{"formula": "SrMgZnAl2", "sg": "No. 119", "xc": "MACE-MPA-0 (machine-learned potential)", "lowest optical phonon at the zone centre (negative if imaginary) [cm⁻¹]": 90.66}